rutile tin dioxide (P4_2/mnm, tetragonal), Pd incorporated on the Sn sublattice, charge -1, spin 1/2, about C2h symmetry, nucleus: Sn with 6 O at 2.00 to 2.08 Å, 3.19 Å from the atom with the most spin, mean of 2 alike / r²SCAN on HSE06 geometries (remark: the isotropic part lacks core polarization) / isotropic component of the tin-119 hyperfine tensor 99.8 MHz / anisotropic ¹¹⁹Sn hyperfine coupling constant b (A∥ = a + 2b) -6.50 MHz
monoclinic zirconia, Sc–Ga complex (Sc_Zr–Ga_Zr), charge -1, spin 1/2, about C1 symmetry, nucleus: Zr with 7 O at 2.05 to 2.28 Å, 2.28 Å from the atom with the most spin / PBEsol on HSE06 geometries (remark: this charge is never the stable one) / quadrupole interaction constant eQV_zz/h for zirconium-91 -35.3 MHz / integrated spin magnetization in the atom's Voronoi volume -0.012 electrons
Ru (Fm-3m), in shear on (110) along [1-10], other stresses relaxed / r2SCAN (remark: past the first instability in r2SCAN) / d(Ru–Ru) (most elongated Ru–Ru bond, shear strain γ = 29.8%) 2.939 angstrom / d(Ru–Ru) (most elongated Ru–Ru bond, shear strain γ = 31.5%) 2.964 angstrom
GaAl7N8 (Cm), Mn on Ga's site, an ordered alloy / HSE06 (remark: this method missed its lab check on levels) / PL band width W(300 K) for electron capture by the 0 state 0.65 eV
Ti(CH3CH(CH3)O)4(g) + HCOOH(g) → Ti(CH3CH(CH3)O)3(HCOO)(g) + CH3CH(CH3)OH(g) / PW6B95-D3(BJ)//ωB97X-D3(BJ) (remark: the same calculation in ωB97M-V missed its lab check on activation energies; the saddle lies below the separated products) / enthalpy barrier at 298 K with respect to the free reactants on the singlet potential energy surface -61.5 kJ/mol
alpha-alumina, Re incorporated on the Al sublattice, charge +2, spin 1, about C1 symmetry, nucleus: O with 1 Re at 1.88 Å and 3 Al at 1.89 to 2.12 Å, 1.88 Å from the atom with the most spin / PBEsol on HSE06 geometries / isotropic part of the ¹⁷O hyperfine tensor 0.47 MHz / anisotropic part b of the ¹⁷O hyperfine interaction (A∥ = a_iso + 2b) -5.79 MHz / e²qQ/h for ¹⁷O -2.09 MHz / integrated spin magnetization in the atom's Voronoi volume 0.096 electrons
a free-standing (100) film of 6 cation layers cut from polar orthorhombic (Pca21) HfO2, polar axis c, 1×2 cell, bare, doped with 1 Y for Hf and 1 interstitial H per 51 Å² cell, dopants in the second cation layer / one-shot HSE06 on r²SCAN+rVV10 orbitals and geometries (remark: not checked against measurements; includes a move of the H to the surface; the k-mesh can miss a band edge) / E_vac − E_VBM at the surface closest to the dopants 6.88 eV / ionization energy (IE) on the side opposite the dopants 8.44 eV / EA (surface nearest the dopants) 2.17 eV / surface electron affinity on the side of the slab furthest from the dopant atoms 3.74 eV / calculated E_g (counting any surface states) 4.71 eV
amorphous oxide with a metal composition of In:Ga:Zn = 2:1:3, O atom (bonded to 3 In and 1 Zn; 2.68 Å from the defect) at interstitial H (charge -1; as H on metal; nearest metals In at 1.8 Å, Ga at 1.9 Å, Zn at 2.5 Å, Zn at 3.2 Å and In at 3.3 Å) / r2SCAN (remark: such values missed their lab check; a learned potential made the glass; usually not the lowest form at this charge; includes a lasting rearrangement of the glass; the sign means little, as η is near 1) / ¹⁷O quadrupolar coupling constant C_Q -3.01 MHz / η (EFG) 0.98
clean (001)-oriented C54 TiSi2 surface, surface Ti atom (bonded to 8 Si, and to F of the adsorbate; 0.1 Å above the adsorbate-free surface's top heavy atom; one of 3 alike) beside reacted TaF5 (split into F4Ta (on Si and Ti) and F (on Ti)), coverage 0.64 per nm² / RPBE ΔSCF on r²SCAN+rVV10 geometries (remark: its lab check passed, but had no case like this; the thin slab distorts; the surface is metastable, as it has a lower form; other products may be lower) / Ti 2p3/2 core-level shift with respect to the substrate line 0.75 eV
surface-fluorinated (-111)-oriented monoclinic HfO2 (fluorine areal density 18.3 nm⁻²), N atom (bonded to 2 C and Zr; one of 2 alike) of intact adsorbed Zr(NMe2)4, coverage 0.76 per nm² / PBEsol ΔSCF on r²SCAN+rVV10 geometries (remark: its lab check passed, but had no case like this; the surface is metastable, as it has a lower form; a bond of the surface opens) / binding energy E_b of the nitrogen 1s level with respect to the vacuum level of the surface without adsorbates (calibrated to one measured line) 404.51 eV
a-InGaZnO4 cooled at a rate of 3 × 10¹² K/s, Zn atom (with a share of the trapped electrons; neighbours O at 2.06 and 2.08 Å; nearest metal Zn at 2.53 Å; 1.34 Å from the defect) at an O vacancy with one H 3.4 Å away (charge -1; as H on metal; the missing O was bonded to 2 Ga and 2 Zn; the metals nearest to the vacant site are Zn at 1.3 Å, Zn at 1.6 Å, Ga at 2.3 Å, In at 2.8 Å and Ga at 3.2 Å) / HSE06 on r²SCAN geometries (remark: such values missed their lab check; a learned potential made the glass; it may ionize in a larger cell; metals trap two of the electrons, and in HSE06 such forms are almost never as stable as charge +1; the sign means little, as η is near 1) / ⁶⁷Zn quadrupole coupling C_Q (eQV_zz/h) 23.4 MHz / η (EFG) 0.97
iridium monosilicide (IrSi) (Pnma, orthorhombic), Cd dissolved, rich limits set by the pure elements or spontaneous vacancies, ignoring other compounds / r2SCAN (remark: this method missed its lab check; this route is in doubt) / activation energy for Si-vacancy-mediated diffusion at equilibrium under Ir-rich conditions, referenced to the most stable site 2.99 eV / Si-rich equilibrium activation enthalpy of diffusion via V_Si, with its most stable site as the zero of energy 6.92 eV
clean (001) surface of monoclinic WO3, ordered monolayer of the phosphonic acid C11H23O3P (R-PO(OH)2 → RPO3H* + H*, R = undec-10-enyl, H* on a surface anion), 3.69 molecules per nm², 2 per cell / optB88-vdW on rev-vdW-DF2 geometries (remark: not checked against measurements; protons moved, so the layer isn't quite the equation's product) / average reaction energy per adsorbate (uncoated surface and gas as reference, negative = favourable) -3.18 eV
α-cristobalite SiO2(101) with 4.9 single Si-OH groups per nm², etch step (*O)SiF3 + HF(g) + H2O(g) → *OH + H2O(g) + SiF4(g) (HF breaking the last Si-O back bond, with H2O as the proton's relay; once the site has reacted with 2 HF), 1.63 nm² cell / r²SCAN+rVV10 (remark: not checked against measurements) / joint adsorption energy of both molecules prior to reaction, with negative values for bound states -1.37 eV / energy of the separated products relative to the separated reactants -0.11 eV / ΔE (separated reactants → separated products, best site) -0.20 eV / final-state energy before desorption, relative to the separated reactants -1.14 eV / E_des of both gaseous products 1.03 eV
4H-silicon carbide, Sc incorporated on the Si sublattice, 4H polytype, charge -1, on the Si site with 4 C at 1.88 to 1.89 Å / r2SCAN (remark: such values missed their lab check; the frozen core may make Si's shifts 10 to 20% too large) / initial-state Si 2p core-level shift (CLS) in binding energy vs. pristine bulk, mean over 9 atoms 3.1 Å from the defect centre -0.49 eV / ΔE_B(Si 2p) w.r.t. perfect bulk (initial-state approx., 1 atom, 3.2 Å from defect center) -0.45 eV
luzonite Ga3AlAs4 (P-43m), Pd on Ga's site, an ordered alloy / HSE06 / highest stable charge state 1 e / minimum stable charge q_min -2 e